DFT results

LDA predicts that Ti3AlC in Pm-3m (-2.25% biaxial strain in the (001) plane) has a near-Fermi-level density of states (DOS, window half-width ≈ 0.2 eV) of 0.613 states/eV per atom.
GGA-PBEsol gives MoGeSi in I4mm a near-Fermi-level density of states (DOS, window half-width ≈ 0.2 eV) of 0.123 states/eV per atom, a Voigt–Reuss–Hill shear modulus of 168.2 GPa, a VRH Young's modulus of 393.5 GPa, a C11 of 379.8 GPa, a C12 of 112.1 GPa and a C13 of 92.67 GPa.